{"compound": "(0001)-oriented α-quartz (SiO2) with 9.7 × 10¹⁴ geminal surface hydroxyls per cm²", "system": "etch step (*O)SiF3 + H(g) → *O• + SiHF3(g) (H• breaking the last Si-O back bond, from the Si side; once the site has reacted with 1 HF), 1.44 nm² surface cell", "method": "HSE06-D3(BJ)//r2SCAN+rVV10", "computed gap of the thin slab with its surface states (before the step) [eV]": 7.45, "highest occupied level of the slab (before the step, relative to vacuum) [eV]": -9.12, "lowest unoccupied level of the slab (before the step, relative to vacuum) [eV]": -1.66, "computed gap of the thin slab with its surface states (at the transition state) [eV]": 2.64, "computed gap of the thin slab with its surface states (after the step, with any gaseous product gone) [eV]": 3.16, "highest occupied level of the slab (after the step, with any gaseous product gone, relative to vacuum) [eV]": -9.05}
{"compound": "H-Si(110) surface with each top Si atom singly terminated", "system": "etch step (*Si)(*SiH)2Si• + SF4(g) → (*Si)(*SiH)2SiF + SF3(g) (the dangling bond taking F from SF4), 1.25 nm² surface cell", "method": "HSE06-D3(BJ)//r2SCAN+rVV10", "remark": "a structure isn't fully relaxed; its k-points omit Γ, so the gap may be too wide", "computed gap of the thin slab with its surface states (after the step, with any gaseous product gone) [eV]": 2.51, "highest occupied level of the slab (after the step, with any gaseous product gone, relative to vacuum) [eV]": -5.69, "lowest unoccupied level of the slab (after the step, with any gaseous product gone, relative to vacuum) [eV]": -3.18}
{"compound": "Ge(100)-2×1 with the dangling bond of every dimer atom saturated by one H", "system": "etch step (*Ge)2GeF2 + HF(g) + NH3(g) → (*Ge)GeF3 + *GeH + NH3(g) (HF breaking the Ge-Ge back bond, with NH3 as the proton's relay; once the site has reacted with 1 HF), 1.28 nm² surface cell", "method": "HSE06-D3(BJ)//r2SCAN+rVV10", "remark": "its k-points omit Γ, so the gap may be too wide", "computed gap of the thin slab with its surface states (before the step) [eV]": 1.84, "highest occupied level of the slab (before the step, relative to vacuum) [eV]": -5.46, "lowest unoccupied level of the slab (before the step, relative to vacuum) [eV]": -3.62, "computed gap of the thin slab with its surface states (after the step, with any gaseous product gone) [eV]": 1.85, "highest occupied level of the slab (after the step, with any gaseous product gone, relative to vacuum) [eV]": -5.67, "lowest unoccupied level of the slab (after the step, with any gaseous product gone, relative to vacuum) [eV]": -3.82}
{"compound": "Si0.5Ge0.5(100)-p(2×2) buckled-dimer surface, no adsorbates", "system": "etch step COF2(g) → COF (on 1 Ge and 1 Si) + F (on 1 Si) (COF2 breaking its C-F bond), 1.22 nm² surface cell", "method": "r2SCAN+rVV10", "remark": "its k-points omit Γ, so the gap may be too wide; one random arrangement of the alloy; the saddle covers only a later part of the step", "computed gap of the thin slab with its surface states (at the transition state) [eV]": 0.69}
{"compound": "β-Si3N4(0001) with 6.0 OH and 6.0 NH per nm²", "system": "etch step (*N)Si(OH)3 + H2O(g) → *NH + Si(OH)4(g) (H2O breaking the last Si-N back bond; once the site has reacted with 2 H2O), 1.50 nm² cell", "method": "HSE06-D3(BJ)//r2SCAN+rVV10", "remark": "one edge is a state of the slab's back; the reference surface relaxed to a lower form; the surface is metastable, as it has a lower form", "computed gap of the thin slab with its surface states (before the step) [eV]": 5.03, "highest occupied level of the slab (before the step, relative to vacuum) [eV]": -7.11, "lowest unoccupied level of the slab (before the step, relative to vacuum) [eV]": -2.09, "computed gap of the thin slab with its surface states (at the transition state) [eV]": 5.03, "computed gap of the thin slab with its surface states (after the step, with any gaseous product gone) [eV]": 5.02, "highest occupied level of the slab (after the step, with any gaseous product gone, relative to vacuum) [eV]": -7.07}